Task: estimate the HSE06 on r²SCAN geometries result for an H atom (of a hydroxyl; nearest O at 0.982 and 1.77 Å; its O has In at 2.20 Å (which has 4 O), In at 2.38 Å (6 O), In at 2.50 Å (5 O)) at interstitial H (charge -1; as a hydroxyl; nearest metals Ga at 2.4 Å, In at 2.6 Å, In at 2.8 Å, Ga at 2.8 Å and In at 2.8 Å) in a-InGaZnO₄ at a low density of 5.53 g/cm³ (remark: such values missed their lab check, which had only other elements; a learned potential made the glass; the structure isn't a minimum in HSE06; metals trap two of the electrons, and in HSE06 such forms are almost never as stable as charge +1; includes a lasting rearrangement of the glass).
Answer: C_Q(²H) 0.240 MHz and electric-field-gradient (EFG) asymmetry η 0.07